* Sc2InS4 (space group Fd-3m): r2SCAN meta-GGA G-modulus 21 GPa, modulus of elasticity 57 GPa
* Ge3Si3As (space group Pnma): r2SCAN meta-GGA net magnetization 0.00 μB/atom
* Bi4Po2S (space group R-3m): optB86b-vdW net magnetization 0.00 μB/atom
* Pt2WO4 (space group C2/c): r2SCAN meta-GGA theoretical density 12.14 g cm⁻³, energy relative to competing phases 64 meV atom⁻¹, E_coh 5.79 eV atom⁻¹, DOS at the Fermi level 0.14 per eV per atom
* HfW2O8 (space group C2/c): r2SCANh atomic volume 13.0 A^3/atom
* (102) TaGeSi surface (space group I4mm): r2SCAN meta-GGA specific surface energy 1.89 J/m²
* Mo6ReIr (space group Pm-3): r2SCAN meta-GGA calculated band gap 0.00 eV
* K2TlGaSn4 (space group Cc), temperature: 300: Boltzmann equation in r2SCAN BTE-calculated mean phonon thermal conductivity κ_ph at 300 K using the r²SCAN functional 0.85 W/(m K), 300 K lattice thermal conductivity (LTC) in the lowest-κ direction from r2SCAN Boltzmann transport calculations 0.80 W/(m K), κ_L,max/κ_L,min at 300 K (r2SCAN, BTE) 1.16, mean ratio of phonon line width to phonon frequency at 300 K (DFT-BTE, r2SCAN) 3.08 %, r2SCAN BTE coherent share of κ_lat at 300 K 15.36 %
* Pb2GeTeSe2 (space group P3m1): r2SCAN+rVV10 theoretical density 7.52 g cm⁻³, energy relative to competing phases 41 meV atom⁻¹, E_coh 3.46 eV atom⁻¹
* HfZrAlSi (space group Amm2): DFT (PBEsol) atomic volume 18.0 A^3/atom
* Mg3Ta5Au4 (space group P4/mmm): DFT (PBEsol) net magnetization 0.00 μB/atom
* LiLuPt3Be13 (space group P3m1), temperature: 300: r2SCAN meta-GGA lattice thermal conductivity along the c axis at 300 K (BTE, r2SCAN) 4.13 W/(m K)